First-principles data

[DFT-r2SCAN] Y2SSe2 (No. 71), +3% biaxial (100) strain at constant perpendicular cell length: average nearest-neighbor distance ⟨dNN⟩ = 2.818 Å, minimum first-shell coordination distance d_min of Y = 2.805 Å, first-shell Y bond distance (max.) = 2.947 Å
[DFT-r2SCAN] TiV2Si6 (No. 21), same cell size and shape as TiNb2Si6: average nearest-neighbor distance ⟨dNN⟩ = 2.566 Å, average distance from the V site to its 10 nearest neighbors = 2.685 Å
[DFT-r2SCAN] ZrAlN2 (No. 141), same cell size and shape as NbAlN2: average nearest-neighbor distance ⟨dNN⟩ = 1.983 Å, average distance from the Zr site to its 6 nearest neighbors = 2.194 Å
[r2SCAN+rVV10] Sn2Se3 (No. 166), same cell size and shape as Sn2Te3: average nearest-neighbor distance ⟨dNN⟩ = 2.827 Å, average distance from the Se site to its first coordination shell = 2.883 Å
[DFT-PBEsol] ordered Hf0.5Ti0.5Nb4 (No. 65), +4.5% biaxial (010) strain at constant perpendicular cell length: average nearest-neighbor distance ⟨dNN⟩ = 2.836 Å, minimum first-shell coordination distance d_min of Nb = 2.781 Å, first-shell Nb bond distance (max.) = 3.467 Å
[DFT-r2SCAN] BeZnGe2Sb3P (No. 1), same cell size and shape as BeZnSi2Sb3P: average nearest-neighbor distance ⟨dNN⟩ = 2.330 Å, average distance from the Ge site to its 4 nearest neighbors = 2.549 Å
[DFT-r2SCAN] Li7TaO6 (No. 146), -2.25% biaxial (11-20) strain at constant perpendicular cell length: average nearest-neighbor distance ⟨dNN⟩ = 1.878 Å, minimum first-shell coordination distance d_min of O = 1.816 Å, first-shell O bond distance (max.) = 2.069 Å
[r2SCAN+rVV10] AgF (No. 139), same cell size and shape as HgF: average nearest-neighbor distance ⟨dNN⟩ = 2.420 Å, average distance from the Ag site to its first coordination shell = 2.420 Å